Formula & Case & Theory & Remark & Recoil energy threshold [eV] & Threshold recoil energy divided by the unrelaxed removal energy \\
\hline
H-terminated Si(100)-(2×1) (initially one H per dimer atom) with 5.1 H atoms per nm² replaced by Cl & recoil ejection of SiCl from the surface, kick along the outward normal to the group SiCl as a whole, which has 3 Si-Si bonds to the surface and whose Si lies 1.93 Å below the highest atom, 1.18 nm² cell at 0 K & r2SCAN molecular dynamics & this method missed its lab check on differences between elements' cohesive energies; the threshold for a recoil of one of its atoms alone could be quite different & 9.30 & 1.49 \\
hydrogen-terminated Si$_{0.5}$Ge$_{0.5}$ (100)-(2×1) with singly capped dimer atoms, modified by adding 3.3 × 10¹⁴ cm⁻² of HCl & recoil ejection of GeH2 from the surface, kick along the outward normal to the group GeH2 as a whole, which has 2 Ge-Ge bonds to the surface and whose Ge lies 3.37 Å below the highest atom, 1.22 nm² cell at 0 K & r2SCAN molecular dynamics & not checked against measurements & 5.00 & 1.17 \\
initially bare TiN(100), then modified (N replaced by 3 F: 5.6 per nm²) & recoil ejection of F from the surface, kick along the outward normal to the F atom, which has 1 F-Ti bond to the surface and lies 0.02 Å below the highest atom, 0.71 nm² cell at 0 K & r2SCAN molecular dynamics & not checked against measurements; the fragment may still share charge with the slab where its flight was stopped & 8.16 & 1.32 \\
α-quartz SiO2(0001) with 9.7 geminal silanols per nm², then modified (added HCl: 0.7 per nm²) & recoil ejection of HCl from the surface, kick along the outward normal to the group HCl as a whole, which has no covalent bonds to the surface and whose Cl is outermost, 1.44 nm² cell at 0 K & r2SCAN molecular dynamics & not checked against measurements & 0.391 & 0.71 \\
β-Si3N4(0001) with 6.0 NH2 and 6.0 NH per nm² & recoil ejection of NH from the surface, kick along the outward normal to the group NH as a whole, which has 2 N-Si bonds to the surface and whose N lies 2.35 Å below the highest atom, 1.50 nm² cell at 0 K & r2SCAN molecular dynamics & not checked against measurements; the threshold for a recoil of one of its atoms alone could be quite different & 11.0 & 1.48 \\